Computed values

SiH₂CH₃* → CH₃* + SiH₂* reaction on silicon-terminated MnP-type RhSi(011) (axes b < a < c) by rev-vdW-DF2 → C-Si distance in the transition state (breaking bond) 2.27 Å, magnitude of the transition state's imaginary frequency (rigid slab) 218 cm-1, net Bader charge on the adsorbate in the transition state 0.07 e, zero-point correction to the forward barrier -0.05 eV
decomposition of surface-bound SiCH₃ to surface-bound CH₃ and silicon adatom on Ru(0001) by rev-vdW-DF2 → C-Si distance in the transition state (breaking bond) 2.36 Å, magnitude of the transition state's imaginary frequency (rigid slab) 126 cm-1, net Bader charge on the adsorbate in the transition state 0.32 e, zero-point correction to the forward barrier -0.06 eV
the reaction SiBr2CH3* → CH3* + SiBr2* on Si-terminated C54-TiSi2(111) by rev-vdW-DF2 → C-Si distance in the transition state (breaking bond) 2.28 Å, magnitude of the transition state's imaginary frequency (rigid slab) 217 cm-1, net Bader charge on the adsorbate in the transition state -0.62 e, zero-point correction to the forward barrier -0.04 eV
SiCl₃CH₂CHCH₂* dissociation to CH₂CHCH₂* + SiCl₃* on CoSi₂(111)-Si by rev-vdW-DF2 → C-Si distance in the transition state (breaking bond) 2.15 Å, magnitude of the transition state's imaginary frequency (rigid slab) 113 cm-1, net Bader charge on the adsorbate in the transition state -0.63 e, zero-point correction to the forward barrier -0.07 eV
SiICH₃* dissociation to CH₃* + SiI* on TaSi₂(101̄2)-Si by rev-vdW-DF2 (remark: the surface itself rearranges) → C-Si distance in the transition state (breaking bond) 2.54 Å, magnitude of the transition state's imaginary frequency (rigid slab) 135 cm-1, net Bader charge on the adsorbate in the transition state -0.62 e, zero-point correction to the forward barrier -0.05 eV